Simulation summary

When LaAg5Te4 (lanthanum silver telluride) [Immm, orthorhombic] is calculated with r2SCAN+rVV10, the energy spacing of the two uppermost valence bands is 0.13 eV.
We ran r2SCAN on Pr2Ti2O5S2 [I4/mmm, tetragonal] and found that its energy spacing of the two uppermost valence bands is 0.00 eV.
We ran r2SCAN+rVV10 on C9H12N4O3 [P-1, triclinic] and found that its energy spacing of the two uppermost valence bands is 0.21 eV.
We ran r2SCAN on BaAlIO6 [P312, trigonal] and found that its energy spacing of the two uppermost valence bands is 0.02 eV.